DFT results

DFT (PBEsol) gives a (1 1 0) slab of Ga2SiS in I-42d, #122 (7.8 Å film) a surface energy σ of 0.73 J/m^2.
SevenNet-0 (machine-learned potential) predicts that a (1 0 0) slab of Cu8Pd in I4/mmm, #139 (11.5 Å film) has a surface energy σ of 1.54 J/m^2.
hybrid DFT (HSE06) predicts that a (1 1 0) slab of AuPt in P4/nmm, #129 (7.9 Å film) (remark: doubtful: it includes the strain energy of another functional's geometry) has a surface energy σ of 1.43 J/m^2.
DFT (PBEsol) predicts that the (100) surface of Ti3MoGa2 in Cmmm (6.4 Å film) has a surface energy σ of 2.32 J/m^2.